DFT results

1. rhombohedral Sr₃W₂O₉ (R3̄c): r2SCAN shifted to the HSE06 gap onset of direct absorption at 1 per μm 5.18 eV, calculated onset above band gap 0.24 eV, onset of direct absorption at 10 per μm 5.43 eV, direct absorption at 589 nm 0.00 per μm, efficiency of an ideal solar cell 0.5 μm thick by direct absorption 0.0 %
2. monoclinic Gd(CN₂)Cl (P2₁/m): DFT-HSE06 calculated band gap 4.62 eV
3. monoclinic Nb₇P₄ (C2/m): DFT-r2SCAN absorption of a small sphere in water (400 to 700 nm) 13 μm²/μm³, absorption of a small sphere in water (700 to 1350 nm) 4.5 μm²/μm³
4. monoclinic CuTi₈N₄ (C2/m): DFT-r2SCAN states at the Fermi level per eV per atom of its element (Cu 3d) 0.21, states at the Fermi level per eV per atom of its element (Ti 3d) 0.77, states at the Fermi level per eV per atom of its element (N 2p) 0.050
5. Cu2Se3 (Fdd2): DFT-r2SCAN reflectance (450 nm) 41 %, reflectance (550 nm) 40 %, reflectance (633 nm) 43 %, reflectance (650 nm) 43 %
6. trigonal Ag₂Ga₇ (P3̄1m): DFT-r2SCAN width of hyperbolic range 0.00 eV, mean interband ε2 from 800 to 2500 nm 78
7. monoclinic RbAgHCl₃ (C2/m): r2SCAN+rVV10 distance to the next valence band 0.18 eV
8. orthorhombic Ti₂Fe (Cmcm): DFT-r2SCAN elastic constant (C44) 87.4 GPa, elastic constant (C55) 54.8 GPa, elastic constant (C66) 76.3 GPa